{"compound": "1L MoS2/W(111)", "method": "r²SCAN+rVV10 with HSE06 band edges", "remark": "the sheet didn't stay whole; this method failed a lab check: a barrier's change between two contacts, against spectra", "barrier height Φ_Bn [eV]": 0.760, "barrier height Φ_Bp [eV]": 1.32}
{"compound": "Yb on ZnS(001)", "method": "r²SCAN with HSE06 band edges", "remark": "this method failed a lab check: a barrier's change between two contacts on one III–V crystal; this method failed a lab check: a barrier's change between two nitrides or other such compounds on Si or Ge", "barrier height Φ_Bn [eV]": 0.559, "barrier height Φ_Bp [eV]": 2.80}
{"compound": "BeTe(110)/α-FeSi2 interface", "method": "r²SCAN with HSE06 band edges", "remark": "this method failed a lab check: a barrier's change between two contacts on one III–V crystal; this method failed a lab check: a barrier's change between two nitrides or other such compounds on Si or Ge", "barrier height Φ_Bn [eV]": 1.54, "barrier height Φ_Bp [eV]": 0.869}
{"compound": "Zr on InAs(110)", "method": "r²SCAN with HSE06 band edges", "remark": "this method failed a lab check: a barrier's change between two contacts on one III–V crystal; this method failed a lab check: a barrier's change between two nitrides or other such compounds on Si or Ge", "barrier height Φ_Bn [eV]": -0.418, "barrier height Φ_Bp [eV]": 0.667}
{"compound": "Fm-3m Al(100) on Fm-3m SrO(100)", "method": "r²SCAN+rVV10 with HSE06 band edges", "remark": "this method failed a lab check: a barrier's change between two metals on one substrate", "barrier height Φ_Bn [eV]": 1.50, "barrier height Φ_Bp [eV]": 3.27}
{"compound": "cubic YH2(111)/tetragonal CdAs2(100)", "method": "r²SCAN+rVV10 with HSE06 band edges", "remark": "this method failed a lab check: a barrier's change between two metals on one substrate", "barrier height Φ_Bn [eV]": 0.00941, "barrier height Φ_Bp [eV]": 0.900}
{"compound": "I41/amd MoB(001) on Fm-3m SrS(100), fit 2", "method": "r²SCAN+rVV10 with HSE06 band edges", "remark": "this method failed a lab check: a barrier's change between two metals on one substrate", "barrier height Φ_Bn [eV]": 1.28, "barrier height Φ_Bp [eV]": 2.14}
{"compound": "face-centered cubic Au(100)/tetragonal ZnGa2S4(100), coincidence cell 2", "method": "r²SCAN+rVV10 with HSE06 band edges", "remark": "this method failed a lab check: a barrier's change between two metals on one substrate", "barrier height Φ_Bn [eV]": 1.81, "barrier height Φ_Bp [eV]": 1.76}
{"compound": "face-centered cubic Pt(100)/tetragonal CdSiAs2(110)", "method": "r²SCAN+rVV10 with HSE06 band edges", "remark": "this method failed a lab check: a barrier's change between two metals on one substrate", "barrier height Φ_Bn [eV]": 0.398, "barrier height Φ_Bp [eV]": 1.06}
{"compound": "face-centered cubic Pt(111)/hexagonal BeO(11-20)", "method": "r²SCAN+rVV10 with HSE06 band edges", "remark": "this method failed a lab check: a barrier's change between two metals on one substrate", "barrier height Φ_Bn [eV]": 5.67, "barrier height Φ_Bp [eV]": 3.92}
{"compound": "trigonal Ni2In3(10-10)/hexagonal AlN(10-10)", "method": "r²SCAN+rVV10 with HSE06 band edges", "remark": "this method failed a lab check: a barrier's change between two metals on one substrate", "barrier height Φ_Bn [eV]": 3.08, "barrier height Φ_Bp [eV]": 2.56}
{"compound": "ZrN on Si(110)", "method": "r²SCAN with HSE06 band edges", "remark": "this method failed a lab check: a barrier's change between two nitrides or other such compounds on Si or Ge", "barrier height Φ_Bn [eV]": 0.518, "barrier height Φ_Bp [eV]": 0.601}